Simulation summary

* Ba3ThS7 [Imm2], (010)-oriented surface: r²SCAN+rVV10 surface formation energy 0.55 J/m^2
* Lu3NiGa5 [P-62m], (21-30)-oriented surface, NM calculation: r²SCAN surface formation energy 1.46 J/m^2
* La3Sb2S [P-3m1], (01-12) surface: r²SCAN+rVV10 surface formation energy 0.68 J/m^2
* SrPd4Sb2 [P42/mnm], (201)-oriented surface: r²SCAN surface formation energy 0.91 J/m^2
* Pa2Os [I4/mcm], (321)-oriented surface: r²SCAN+rVV10 surface formation energy 1.99 J/m^2
* ScFe6Ge6 [P6/mmm], (0001)-oriented surface: r²SCAN surface formation energy 1.38 J/m^2
* HfGeTe3 [Pnma], (102)-oriented surface: r²SCAN+D4 surface formation energy 0.17 J/m^2
* Lu3In5O12 [Ia-3d], (211)-oriented surface: r²SCAN (remark: may be polar) surface formation energy 1.34 J/m^2
* PtSnS [P213], (110)-oriented surface: r²SCAN surface formation energy 1.15 J/m^2
* BaAgGa6 [P4/mmm], (201)-oriented surface: r²SCAN surface formation energy 0.81 J/m^2
* Er2GaS [Cmcm], (111)-oriented surface: r²SCAN+rVV10 surface formation energy 1.14 J/m^2
* Ta8Os [I4/mmm], (101)-oriented surface: r²SCAN+rVV10 surface formation energy 3.36 J/m^2
* C40 HfSn2, (10-11)-oriented surface: r²SCAN surface formation energy 1.11 J/m^2
* HfIn [P4/mmm], (100) surface: r²SCAN surface formation energy 1.54 J/m^2
* GdIr2Si2 [P4/nmm], (201) surface: r²SCAN+rVV10 surface formation energy 2.15 J/m^2
* Ba2Zn2Sb2O [P63/mmc], (11-28) surface: r²SCAN+rVV10 surface formation energy 0.84 J/m^2
* Fe4AlGe [P3m1], (10-10)-oriented surface: r²SCAN surface formation energy 1.77 J/m^2
* Ag2MgGeS4 [I-4], (001)-oriented surface: r²SCAN surface formation energy 0.56 J/m^2
* orthorhombic Ca2Si [Pnma], (210) surface: r²SCAN+rVV10 surface formation energy 0.92 J/m^2
* Fe13Co3 [P4/mmm], (101)-oriented surface: r²SCAN surface formation energy 2.61 J/m^2
* Cd5TeS4 [I-4m2], (101) surface: r²SCAN+rVV10 (remark: may be polar) surface formation energy 0.57 J/m^2
* HgCl2 [Pnma], (100)-oriented surface: r²SCAN+rVV10 surface formation energy 0.19 J/m^2
* NiPdTe [P4/nmm], (201)-oriented surface, NM calculation: r²SCAN surface formation energy 0.59 J/m^2
* Ba2NdAlO5 [P21], (100)-oriented surface: r²SCAN surface formation energy 0.98 J/m^2
* BeZnSi2P4 [I-4], (211)-oriented surface: r²SCAN surface formation energy 1.15 J/m^2
* SrGa(BO3)F2 [P-62c], (11-24)-oriented surface: r²SCAN surface formation energy 0.86 J/m^2
* Fe5Al4 [I4/mmm], (411)-oriented surface: r²SCAN surface formation energy 1.85 J/m^2
* cubic spinel ZnIn2O4, (310)-oriented surface: r²SCAN (remark: may be polar) surface formation energy 1.34 J/m^2
* Sc3SnO [P4/mbm], (201)-oriented surface: r²SCAN surface formation energy 1.11 J/m^2
* YMoN3 [C2/c], (110)-oriented surface: r²SCAN+rVV10 (remark: perhaps lowered by a distortion) surface formation energy 1.54 J/m^2
* 2H-WSe2 [P63/mmc], (0001)-oriented surface: r²SCAN+rVV10 surface formation energy 0.20 J/m^2
* TiGeTe6 [C2/m], (201)-oriented surface: r²SCAN+rVV10 surface formation energy 0.22 J/m^2